Simulation summary

According to harmonic transition-state theory on optB88-vdW//rev-vdW-DF2, the reaction MoH2(EtCp)2* + O* → MoH2(EtCp)* + cyclo[C(CH2CH3)(O)CHCHCHCH]* on Mo(110) (remark: the same calculation in rev-vdW-DF2 missed its lab check on barriers; the saddle is only one stage's, and another may be higher; the barrier may be too low, as DFT didn't follow the whole path; DFT didn't follow the whole path) has a log10 k_fwd (s⁻¹ per site, unit coverages) at 200 °C of -8.7, a log10 k_fwd (s⁻¹ per site, unit coverages) at 300 °C of -5.0, a log10 k_fwd (s⁻¹ per site, unit coverages) at 400 °C of -2.4 and a log10(k_rev/s⁻¹) at 300 °C, per site at unit coverages of 5.4.
At the harmonic transition-state theory on rev-vdW-DF2 level, the reaction CH2NH* → CH2* + NH* on Ru(10-11) (remark: this method missed its lab check on barriers) shows a log10(k1/s⁻¹), forward step, T = 200 °C of 0.9, a log10(k1/s⁻¹), forward step, T = 300 °C of 3.2, a log10(k1/s⁻¹), forward step, T = 400 °C of 4.8, a log10(k_rev/s⁻¹) at 300 °C, per site at unit coverages of -4.5 and a log10 of the probability of reaction per surface impingement from the gas at 300 °C of 0.0.